Computed values

Within rev-vdW-DF2, hexagonal TaMoSe4 (P-6m2) is found to have an atomic volume of 21.3 Å3/atom.
Within SevenNet-0+D3(BJ) (machine-learned potential), monoclinic Pb2ZrSnO6 (Cm) is found to have an atomic volume of 14.4 Å3/atom.